Calculated properties

monoclinic Al4 N3 P1 in Pm by HSE -> computed widest gap near the Fermi level 1.428 eV, computed gap between filled and empty levels 1.428 eV
tetragonal Ag1 Mg2 Pt9 in P4/mmm by r2SCAN+SOC -> density of states within about 0.4 eV of the Fermi level 0.759 states/eV per atom
cubic trivanadium silicide, lead dopant on a silicon site, 12.5% Pb substitution by r2SCAN+SOC -> density of states within about 0.4 eV of the Fermi level 1.070 states/eV per atom
tetragonal Hg1 Si1 Te4 Tl2 in I-42m, neutral silicon vacancy, 32-atom host supercell, chemical potentials taken from the elemental phases by r²SCAN -> formation energy 1.96 eV
tetragonal Ge2 Mg1 Sr1 Zn1(100) in I-4m2, film 10.9 angstroms in thickness by r²SCAN -> work function 3.55 eV
Ti2Mo6Al in C2/m, (110) surface, 8.3 Å film by r2SCAN+rVV10 -> computed band gap 0.00 eV
tetragonal As2 Fe4 Sc1(100) in P4_2/mnm, film 3.5 angstroms in thickness by MGGAC -> density of states within about 0.2 eV of the Fermi level 0.585 states/eV per atom, spin polarisation near the Fermi level -17.14 %, largest spin moment on one atom 2.862 μB
hexagonal Ca1 Zn2 in P6_3/mmc by GAM -> density of states within about 0.4 eV of the Fermi level 0.508 states/eV per atom
K2SbBr5 in C2 by GGA-PBEsol -> lattice constant a 13.96 Å, lattice constant b 6.042 Å, lattice constant c 9.272 Å, density 3.005 g/cm³, mean distance to the nearest neighbour 2.843 Å, β of the conventional cell 122.1 °
orthorhombic Al1 Ga4 In1 P6 in Pmm2, neutral aluminum antisite on the gallium site (site 4 of 4), 24-atom simulation cell by MS0 -> computed widest gap near the Fermi level 1.974 eV, computed gap between filled and empty levels 1.974 eV
orthorhombic In2 Mo1 O8 Te1 in Cmmm by r²SCAN (remark: doubtful: the gap is so narrow that the bands may be crossed or inverted) -> computed band gap 0.13 eV
orthorhombic strontium zinc oxide(010) in Pnma, film 8.3 angstroms in thickness by HLE16 -> ionization potential 5.15 eV
orthorhombic Cu2 S3 Si1 in Fdd2, iodine dopant on a sulfur site (site 3 of 3), 1 in every 12 substituted by GGA-PBEsol (remark: doubtful: the moment doesn't fit the electron count, so bands are partly filled on this k-mesh) -> computed widest gap near the Fermi level 0.250 eV, computed gap between filled and empty levels 0.000 eV [lab value: undoped Cu2 S3 Si1 (phase not stated): band gap = 2.56 eV]
tetragonal As2 Mg4 P2 Pb1 in P4/mmm by GGA-PBEsol -> density of states within about 0.4 eV of the Fermi level 0.496 states/eV per atom
orthorhombic As2 Mg1 in Pna2_1 by r²SCAN -> volume 26.8 Å³/atom
cubic Ga1 Sc3(111) in Pm-3m, film 10.0 angstroms in thickness by r2SCAN+SOC -> surface energy 1.26 J/m2
tetragonal Al4 Cu1 Ir5 in P4/mmm by GGA-PBEsol -> density of states within about 0.2 eV of the Fermi level 0.281 states/eV per atom, shear modulus (Hill average) 129.3 GPa, Young's modulus (Hill average) 330.7 GPa, elastic constant C11 402.1 GPa, elastic constant C12 171.1 GPa, elastic constant C13 177.8 GPa
tetragonal Al4 W3 in I4/mmm by MS-PBEl -> density of states within about 0.4 eV of the Fermi level 0.638 states/eV per atom
monoclinic Si4 Ti3 Zr2(010) in P2_1/c, film 6.8 angstroms in thickness by r2SCAN+SOC -> computed band gap 0.00 eV
orthorhombic ordered Al0.8In0.2P0.4Sb0.6 in Imm2 by HSE12s (remark: doubtful: it includes the strain energy of another functional's geometry) -> energy of mixing from In5P2Sb3 and Al5P2Sb3 in the Imm2 structure 13.14 meV/atom
TaIr in I41/amd, (001) surface, 10.4 Å film by PET-OMat-S (machine-learned potential) -> surface energy 2.63 J/m2
monoclinic Mo4 Ta2 Ti1 W2 in C2/m by GGA-PBEsol (remark: without LO-TO splitting) -> highest zone-center phonon 292 cm-1
monoclinic N1 Ni2 Ti6(100) in C2/m, film 15.1 angstroms in thickness by r²SCAN -> work function 4.57 eV
ZrTiPd2Cu2Al2 in P-4m2 by LAK -> density of states within about 0.4 eV of the Fermi level 0.412 states/eV per atom
La4NiGa3 in Pmm2, neutral La-on-Ni antisite, 32-atom cell, from the pure elements by r²SCAN -> formation energy 1.33 eV
orthorhombic Mo1 Ta5 W6 in Immm by GGA-PBEsol -> density of states within about 0.4 eV of the Fermi level 0.600 states/eV per atom, shear modulus (Hill average) 101.0 GPa, Young's modulus (Hill average) 269.5 GPa, Poisson's ratio (Hill average) 0.335, longitudinal speed of sound in a polycrystal 4.771 km/s, transverse speed of sound in a polycrystal 2.379 km/s
trigonal ordered Hf0.375Zr0.625N in P3m1 by r²SCAN -> formation energy -1.89 eV/atom
monoclinic Mo2 Se6 V1 in Cm by rVV10 -> density of states within about 0.4 eV of the Fermi level 0.411 states/eV per atom, spin polarisation near the Fermi level -9.81 %, largest spin moment on one atom 0.496 μB
tetragonal Pb4 S1 Se4 Sn1(100) in I4/m, film 14.3 angstroms in thickness by EV93 -> computed band gap 0.68 eV
orthorhombic ordered Ga0.75Al0.25P0.5Sb0.5 in Cmm2, boron dopant on a gallium site (site 2 of 2), 1 in every 12 substituted by GGA-PBEsol -> substitution energy 1.36 eV
trigonal O8 Si1 Ti3 in P3m1 by GGA-PBEsol -> hole mass (harmonic mean over directions) 1.757 m_e
orthorhombic C1 N2 Zr4 in Imma by MS1 -> computed band gap 0.00 eV